Experimentally, Au0.5Pt0.5 (alloy) has a band gap of 0 eV (metallic, no gap). Calculations on PtAu in Pmmn with HSE12s yield a theoretical band gap of 0.00 eV. With HSE06, we obtain for TlHgAsS3 in Cmce a theoretical max. energy gap near EF of 2.134 eV and a theoretical E_gap (HOMO-LUMO) of 2.134 eV. Calculations on the (001) surface of Ta2W in I4/mmm (14.6 Å film) with r²SCAN+SOC yield a γ_surf of 2.86 J/m2. Calculations on a neutral missing cobalt atom (VCo) (next to 4 Co, 4 Rh and 4 W) in TiWRh3Co3 in P-4m2 (relative to the pure elements, supercell of 32 atoms) with SevenNet-l3i5 (machine-learned potential) yield an energy of formation of 1.56 eV. In the lab, undoped BaTa2O6 (orthorhombic) shows a band gap of 4.1 eV. With MS-PBEl, we obtain for a neutral missing oxygen atom (VO) (4-fold site) in barium metatantalate (BaTa2O6) in P4/mmm (36-atom host supercell) (remark: doubtful: the moment doesn't fit the electron count, so bands are partly filled on this k-mesh) a theoretical max. energy gap near EF of 1.712 eV and a theoretical E_gap (HOMO-LUMO) of 0.000 eV. Calculations on InAlS3 in C2/m with rVV10 yield an effective mass of electrons of 0.22 m_0. Calculations on Y3ZnGa3Ge2 in P-62m with HSE06 yield a theoretical band gap of 0.00 eV. Calculations on Bi substituting for Sn in FrSnTe3 in P-1 (1 in 6) with HSE06 yield a theoretical max. energy gap near EF of 1.197 eV and a theoretical E_gap (HOMO-LUMO) of 0.000 eV. With r2SCAN, we obtain for Rh3Cu4 in I4/mmm an average volume per atom of 12.5 Å³ per atom. With r2SCAN, we obtain for Co4Pt5Zn in P4/mmm an electronic density of states near the Fermi level (within about 0.2 eV) of 0.659 states/eV per atom, a spin polarization near the Fermi level of -57.85 % and a maximum site-projected spin moment of 2.196 Bohr magnetons. With HSE06, we obtain for the (110) surface of InSn3Se4 in P4/mmm (8.9 Å film) an E_vac − EF of 4.23 eV. With r2SCAN, we obtain for Na substituting for V (7-fold site) in V5S4 in I4/m (1 in 15) (remark: doubtful: the average over energy may be far from the value at the Fermi level itself, and can even change the other way) an electronic density of states near the Fermi level (within about 0.4 eV) of 0.577 states/eV per atom.